Simulation summary

r2SCAN run on Zr4C3Sb in P6_3/mmc finished: Zr 4d partial density of states at the Fermi level per eV per Zr atom = 0.28, C 2p partial density of states at the Fermi level per eV per C atom = 0.071, Sb 5s partial density of states at the Fermi level per eV per Sb atom = 0.015, Sb 5p partial density of states at the Fermi level per eV per Sb atom = 0.47
r2SCAN run on Sn6AgNi in R-3 finished: Ni 3d partial density of states at the Fermi level per eV per Ni atom = 0.32, Ag 4d partial density of states at the Fermi level per eV per Ag atom = 0.040, Sn 5s partial density of states at the Fermi level per eV per Sn atom = 0.069, Sn 5p partial density of states at the Fermi level per eV per Sn atom = 0.38
r2SCAN run on IrNi3Ca2P4 in P-4m2 finished: Ca 3d partial density of states at the Fermi level per eV per Ca atom = 0.21, Ni 3d partial density of states at the Fermi level per eV per Ni atom = 0.45, Ir 5d partial density of states at the Fermi level per eV per Ir atom = 0.52, P 3p partial density of states at the Fermi level per eV per P atom = 0.29
r2SCAN run on Zn5Ag6Sc in Cmmm finished: Sc 3d partial density of states at the Fermi level per eV per Sc atom = 1.05, Ag 4d partial density of states at the Fermi level per eV per Ag atom = 0.044, Zn 3d partial density of states at the Fermi level per eV per Zn atom = 0.005
r2SCAN run on Sr2Na in I4/mmm finished: Sr 4d partial density of states at the Fermi level per eV per Sr atom = 0.83
r2SCAN run on Ge12Si17P3 in P1 finished: Ge 4s partial density of states at the Fermi level per eV per Ge atom = 0.066, Ge 4p partial density of states at the Fermi level per eV per Ge atom = 0.094, Si 3p partial density of states at the Fermi level per eV per Si atom = 0.12, P 3p partial density of states at the Fermi level per eV per P atom = 0.11
r2SCAN+rVV10 run on Pa2CeCs2Se6 in C2/m finished: Ce 5d partial density of states at the Fermi level per eV per Ce atom = 0.18, Ce 4f partial density of states at the Fermi level per eV per Ce atom = 0.79, Pa 6d partial density of states at the Fermi level per eV per Pa atom = 0.40, Pa 5f partial density of states at the Fermi level per eV per Pa atom = 1.03, Se 4p partial density of states at the Fermi level per eV per Se atom = 0.028
r2SCAN run on Ga5Au3Sc2 in Cmc2_1 finished: Sc 3d partial density of states at the Fermi level per eV per Sc atom = 0.52, Au 5d partial density of states at the Fermi level per eV per Au atom = 0.053, Ga 4s partial density of states at the Fermi level per eV per Ga atom = 0.034, Ga 4p partial density of states at the Fermi level per eV per Ga atom = 0.19
r2SCAN run on LaY2MgN in P4/mmm finished: La 5d partial density of states at the Fermi level per eV per La atom = 1.16, La 4f partial density of states at the Fermi level per eV per La atom = 0.059, Y 4d partial density of states at the Fermi level per eV per Y atom = 0.94, N 2p partial density of states at the Fermi level per eV per N atom = 0.038
r2SCAN+rVV10 run on HfLaSb in I4/mmm finished: La 5d partial density of states at the Fermi level per eV per La atom = 0.76, La 4f partial density of states at the Fermi level per eV per La atom = 0.059, Hf 5d partial density of states at the Fermi level per eV per Hf atom = 1.11, Sb 5s partial density of states at the Fermi level per eV per Sb atom = 0.008, Sb 5p partial density of states at the Fermi level per eV per Sb atom = 0.078
r2SCAN run on Zn2CuMg3 in Cmmm finished: Cu 3d partial density of states at the Fermi level per eV per Cu atom = 0.053, Zn 3d partial density of states at the Fermi level per eV per Zn atom = 0.004
r2SCAN run on InTiZr6 in P4/mmm finished: Zr 4d partial density of states at the Fermi level per eV per Zr atom = 1.08, Ti 3d partial density of states at the Fermi level per eV per Ti atom = 1.24, In 5s partial density of states at the Fermi level per eV per In atom = 0.030, In 5p partial density of states at the Fermi level per eV per In atom = 0.41
r2SCAN run on Cu3GeS4 in Pmn21 finished: Cu 3d partial density of states at the Fermi level per eV per Cu atom = 0.63, Ge 4s partial density of states at the Fermi level per eV per Ge atom = 0.006, Ge 4p partial density of states at the Fermi level per eV per Ge atom = 0.056, S 3p partial density of states at the Fermi level per eV per S atom = 0.50
r2SCAN run on ScTi2Al5 in I4/mmm finished: Sc 3d partial density of states at the Fermi level per eV per Sc atom = 0.56, Ti 3d partial density of states at the Fermi level per eV per Ti atom = 1.29, Al 3p partial density of states at the Fermi level per eV per Al atom = 0.18
r2SCAN run on AlZnCo2 in P4/mmm finished: Co 3d partial density of states at the Fermi level per eV per Co atom = 0.68, Zn 3d partial density of states at the Fermi level per eV per Zn atom = 0.025, Al 3p partial density of states at the Fermi level per eV per Al atom = 0.14
r2SCAN run on SnAu2Mg3 in P4/mmm finished: Au 5d partial density of states at the Fermi level per eV per Au atom = 0.045, Sn 5s partial density of states at the Fermi level per eV per Sn atom = 0.080, Sn 5p partial density of states at the Fermi level per eV per Sn atom = 0.45
r2SCAN run on AlTiAu2 in P4/mmm finished: Au 5d partial density of states at the Fermi level per eV per Au atom = 0.099, Ti 3d partial density of states at the Fermi level per eV per Ti atom = 1.10, Al 3p partial density of states at the Fermi level per eV per Al atom = 0.27
r2SCAN run on Ba2RhPt3Sn4 in P-4m2 finished: Ba 5d partial density of states at the Fermi level per eV per Ba atom = 0.49, Rh 4d partial density of states at the Fermi level per eV per Rh atom = 0.81, Pt 5d partial density of states at the Fermi level per eV per Pt atom = 0.29, Sn 5s partial density of states at the Fermi level per eV per Sn atom = 0.050, Sn 5p partial density of states at the Fermi level per eV per Sn atom = 0.51
r2SCAN run on ScCa2S3 in P-3m1 finished: Ca 3d partial density of states at the Fermi level per eV per Ca atom = 0.16, Sc 3d partial density of states at the Fermi level per eV per Sc atom = 1.14, S 3p partial density of states at the Fermi level per eV per S atom = 0.035
r2SCAN run on Ta3RuRh2 in P4/mmm finished: Ta 5d partial density of states at the Fermi level per eV per Ta atom = 1.04, Ru 4d partial density of states at the Fermi level per eV per Ru atom = 0.84, Rh 4d partial density of states at the Fermi level per eV per Rh atom = 0.46
r2SCAN run on In4Sc5 in P6_3/mcm finished: Sc 3d partial density of states at the Fermi level per eV per Sc atom = 0.94, In 5s partial density of states at the Fermi level per eV per In atom = 0.019, In 5p partial density of states at the Fermi level per eV per In atom = 0.24
r2SCAN run on AuPd4Ca2Sb3 in P-4m2 finished: Ca 3d partial density of states at the Fermi level per eV per Ca atom = 0.35, Pd 4d partial density of states at the Fermi level per eV per Pd atom = 0.35, Au 5d partial density of states at the Fermi level per eV per Au atom = 0.13, Sb 5s partial density of states at the Fermi level per eV per Sb atom = 0.045, Sb 5p partial density of states at the Fermi level per eV per Sb atom = 0.67
r2SCAN run on YbPdSb in Pnma finished: Yb 5d partial density of states at the Fermi level per eV per Yb atom = 0.29, Yb 4f partial density of states at the Fermi level per eV per Yb atom = 1.70, Pd 4d partial density of states at the Fermi level per eV per Pd atom = 0.26, Sb 5s partial density of states at the Fermi level per eV per Sb atom = 0.021, Sb 5p partial density of states at the Fermi level per eV per Sb atom = 0.40
r2SCAN run on Cu5Si2S7 in C2 finished: Cu 3d partial density of states at the Fermi level per eV per Cu atom = 0.71, Si 3p partial density of states at the Fermi level per eV per Si atom = 0.049, S 3p partial density of states at the Fermi level per eV per S atom = 0.49